Simulation summary

Hf5Ti3Ta6 (space group Pm)
functional: DFT-HSE06
computed band gap: 0.0 eV

Ba2HfOS3 (space group Immm), biaxial ε_∥ = -1%, (001) plane
functional: DFT-HSE06
computed band gap: 2.6 eV

Ti3Co13 (space group P-6m2), under 16 GPa pressure
functional: DFT-PBEsol
computed band gap: 0.0 eV

AgCu3Au3In (space group P-6m2), under 3 GPa pressure
functional: optPBE-vdW
computed band gap: 0.0 eV

chalcopyrite AISe, biaxial ε_∥ = +1%, (110) plane
functional: PBE0
computed band gap: 1.6 eV
measured: unstrained AgInSe2 (chalcopyrite, I-42d): band gap = 1.24 eV (direct)

ScTiCoIn (space group P4mm)
functional: PBEsol+DMFT
computed band gap: 0.0 eV

HfSn3S8 (space group P3m1), using the TiSn3S8 cell parameters
functional: r2SCAN+D3(BJ)
computed band gap: 1.4 eV

WIr2Ga (space group P4/mmm)
functional: vdW-DF-cx
computed band gap: 0.0 eV

beryllium telluride (space group F-43m), uniaxial strain ∥ [110]: +2.4%
functional: DFT-HSE06
computed band gap: 2.5 eV
measured: unstrained BeTe (zinc blende, F-43m): band gap = 2.8 eV (300 K, indirect, optical reflection)

LiLu2NbO6 (space group P21/c), biaxial ε_∥ = +1.6%, (010) plane
functional: DFT-r2SCAN
computed band gap: 4.0 eV

RbCuWO4 (space group I-4), biaxial ε_∥ = +1.5%, (001) plane
functional: DD-r2SCANH
computed band gap: 4.3 eV

krypton (space group P63/mmc), uniaxial strain ∥ [1-100]: +2%
functional: r2SCAN+D3(BJ)
computed band gap: 8.0 eV
measured: unstrained Kr (solid): band gap = 11.6 eV (direct)